1. a-InGaZnO<sub>4</sub> obtained at a quenching rate of 3 K ps⁻¹, Ga atom (neighbours O at 1.82, 1.84 and 1.96 Å; H at 1.72 and 1.76 Å; nearest metal Zn at 2.89 Å; 1.66 Å from the defect) at an O vacancy holding two H (charge 0; as two H on metals; the missing O was bonded to 2 In, 1 Ga and 1 Zn; nearest metals Ga at 1.7 Å, Zn at 2.0 Å, In at 2.2 Å, In at 2.6 Å and Zn at 3.3 Å): r²SCAN ΔSCF (remark: not checked against measurements; a learned potential made the glass) Ga 2p XPS binding energy shift vs. the mean over Ga atoms in the defect-free film -0.21 eV